formula & space group & case & theory & remark & result \\
\hline
α-cristobalite SiO$_2$ (101) with silanol number α$_{OH}$ = 4.9 nm⁻² (single silanols) & - & C atom (in C5H7CuO2; bonded to 3 H and C; one of 2 alike) of the adsorbed product of the step O-H* + Cu(acac)2 → O-Cu(acac)* + Hacac, adsorbed at a surface density of 0.61 × 10¹⁴ per cm² & r²SCAN on r²SCAN+rVV10 geometries & the product may have lower forms & atoms-in-molecules (AIM) charge on C in the ground state 0.02 e; C Bader charge (core-hole state, incl. hole charge) -1.13 e; ΔN$_{Bader}$ of the adsorbate (core-hole state minus ground state, overestimates charge transfer) 0.12; max–min spread in initial-state C 1s chemical shifts among like atoms 0.15 eV \\
bare β-Si$_3$N$_4$ (0001) surface & - & C atom (in C8H12Pt; bonded to H and 2 C, and to Si of the surface) of reacted Pt(MeCp)Me3 (split into C9H15Pt (on N and Si) and H (on N)), adsorbed at a surface density of 0.67 × 10¹⁴ per cm² & r²SCAN on r²SCAN+rVV10 geometries & the surface is metastable, as it has a lower form; other products may be lower & atoms-in-molecules (AIM) charge on C in the ground state -0.62 e; C Bader charge (core-hole state, incl. hole charge) -1.32 e; ΔN$_{Bader}$ of the adsorbate (core-hole state minus ground state, overestimates charge transfer) 0.33 \\
4H-carborundum & P6$_3$mc, no. 186 & $\mathrm{Pt_{i}}$ defect, 4H polytype, charge +2, atom: C with 2 Si at 1.79 to 1.86 Å and 1 Pt at 1.84 Å, 1.8 Å from the defect & r²SCAN & - & QTAIM atomic charge of C in the ground state -1.39 e \\
amorphous HfO2 with 6.7 F per nm² & - & C atom (bonded to 2 C and O) of intact adsorbed hexafluoroacetylacetone (enol), coverage 0.84 per nm² & r²SCAN on r²SCAN+rVV10 geometries & one small patch, and a learned potential made the glass; the surface is metastable, as it has a lower form; a bond of the surface opens & atoms-in-molecules (AIM) charge on C in the ground state 0.42 e; C Bader charge (core-hole state, incl. hole charge) -0.54 e; ΔN$_{Bader}$ of the adsorbate (core-hole state minus ground state, overestimates charge transfer) 0.25 \\
adsorbate-free Mo (110) facet & - & C atom (bonded to H, 2 C and Mg, and to Mo of the surface; one of 2 alike) of intact adsorbed MgCp2, adsorbed at a surface density of 0.89 × 10¹⁴ per cm² & r²SCAN on r²SCAN+rVV10 geometries & partly dissociated, with a bond stretched by over 18% & atoms-in-molecules (AIM) charge on C in the ground state -0.41 e; C Bader charge (core-hole state, incl. hole charge) -1.24 e; ΔN$_{Bader}$ of the adsorbate (core-hole state minus ground state, overestimates charge transfer) 0.90 \\
H_fcc/Ru(0001) at θ_H = 1 & - & C atom (in a molecule with no bond to the surface; bonded to 3 H and N; one of 2 alike) of intact adsorbed SiMe3(NMe2), adsorbed at a surface density of 0.99 × 10¹⁴ per cm² & r²SCAN on r²SCAN+rVV10 geometries & - & atoms-in-molecules (AIM) charge on C in the ground state 0.39 e; C Bader charge (core-hole state, incl. hole charge) -0.76 e; ΔN$_{Bader}$ of the adsorbate (core-hole state minus ground state, overestimates charge transfer) 0.22 \\
hydroxylated wurtzite ZnO(0001), with 5.6 bridging OH per nm² & - & C atom (in C2H5; bonded to 3 H and C) of reacted GaEt3 (split into C4H10Ga (on O) and C2H5 (on Zn)), coverage 0.92 per nm² & r²SCAN on r²SCAN+rVV10 geometries & the slab has an unscreened polarization field; other products may be lower & atoms-in-molecules (AIM) charge on C in the ground state 0.03 e; C Bader charge (core-hole state, incl. hole charge) -1.09 e; ΔN$_{Bader}$ of the adsorbate (core-hole state minus ground state, overestimates charge transfer) 0.21 \\
hydroxylated α-Al2O3(0001), with 15.3 bridging OH per nm² & - & C atom (bonded to H and 2 C; one of 7 alike) of intact adsorbed MgCp2, coverage 0.73 per nm² & r²SCAN on r²SCAN+rVV10 geometries & partly dissociated, with a bond stretched by over 18% & atoms-in-molecules (AIM) charge on C in the ground state -0.14 e; C Bader charge (core-hole state, incl. hole charge) -1.25 e; ΔN$_{Bader}$ of the adsorbate (core-hole state minus ground state, overestimates charge transfer) 0.11; max–min spread in initial-state C 1s chemical shifts among like atoms 0.66 eV \\